rev-vdW-DF2 gives CH3CHOH adsorbed on Rh(111) precovered with 9.9 F per nm² (1.01 nm² cell) (remark: includes a transfer of charge that depends on the cell, and is probably overstated) a longest C–H bond in the adsorbed species of 1.10 Å, an intramolecular C–C bond length of the adsorbed species of 1.46 Å, a d(C–O) in the adsorbate of 1.26 Å and a d(O–H) in the adsorbate of 1.07 Å.